Simulation summary

| Compound | System | Functional | Bond distance between Sr and Cl [Å] | r_min(Sr–O_water) [Å] | Length of the longest strontium–water bond [Å] |
|---|---|---|---|---|---|
| aqueous-phase [SrCl(H2O)7]+ | square antiprismatic, singlet | B3LYP-D4/C-PCM with no outer waters | 3.034 | 2.603 | 2.677 |